Calculated properties

According to transition-state theory on r²SCAN+rVV10, the reaction O-H* + Hf(MeCp)2Me(OMe) → O-Hf(MeCp)2(OMe)* + CH4 (Hf(MeCp)2Me(OMe) = methoxo(methyl)bis(methylcyclopentadienyl)hafnium) on TiN(111), with a full layer of O in the places of the next N, and H on one O in three (1.62 nm² cell, gas at 10 Pa) (remark: not checked against measurements) has an E$_a$,des of the gaseous product at 250 °C (Arrhenius) of 0.13 eV, a log10(A$_{des}$ / s⁻¹) for the gaseous product at 250 °C of 13.0 and a log10 of the rate coefficient for desorption of the gaseous product in s⁻¹ at 250 °C of 11.8.

According to transition-state theory on HSE06-D3(BJ)//r²SCAN+rVV10, tricarbonyl(trimethylenemethane)ruthenium adsorbed on aminated m-HfO$_2$(001) slab carrying bridge-bonded NH$_2$ (3.8 nm⁻²) and bridge-bonded OH (3.8 nm⁻²) (surface cell area 1.06 nm²) (remark: not checked against measurements; a lower, reacted state exists; the slab has a lower form) has an Arrhenius desorption activation energy of the intact molecule at 250 °C of 0.63 eV, a log10(k$_{des}$/s⁻¹) for molecular desorption at 150 °C of 9.8, a log10(k$_{des}$/s⁻¹) for molecular desorption at 250 °C of 11.2, a log10(k$_{des}$/s⁻¹) for molecular desorption at 350 °C of 12.2 and a log10(k$_{des}$/s⁻¹) for molecular desorption at 450 °C of 12.9.

According to transition-state theory on optB88-vdW//r²SCAN+rVV10, the reaction CCTBA → Co2(CO)5(C6H10)* + CO* (CCTBA = dicobalt hexacarbonyl tert-butylacetylene) at a full inhibitor layer of aniline (bound by aniline → C6H6N* + ½ H2; 5.4 per nm²) on clean Cu(111) surface (A = 1.48 nm², P = 10 Pa) (remark: not checked against measurements; a product has no bond to the surface, and might desorb; a structure isn't fully relaxed; a surface atom is drawn up, over an unknown barrier; from a constrained structure, not a true saddle; its electronic state is in doubt; with estimated vibrations) has a log10 of the reverse rate constant in s⁻¹ at 250 °C of 11.6.

At the transition-state theory on ωB97M-V//r²SCAN+rVV10 level, the reaction Zr(NMe2)4 → Zr(NMe2)3* + NMe2* (Zr(NMe2)4 = tetrakis(dimethylamido)zirconium) at a full inhibitor layer of butanethiol (bound by BuSH + OH* → C4H9S* + H2O; 3.0 per nm²), less one molecule per cell, on hydroxylated m-ZrO$_2$(-111) surface (4.5 bridging OH/nm²) (A = 1.33 nm², P = 10 Pa) (remark: not checked against measurements; a lower path may exist; from a constrained structure, not a true saddle; the rate leaves out the wait in a deeper state, so may be far too fast; the top may be a constrained point on the way into the layer; the top of the way in, as none of the reaction's own was located; with estimated vibrations) shows a log10 of the rate constant from the adsorbed state in s⁻¹ at 250 °C of 5.4.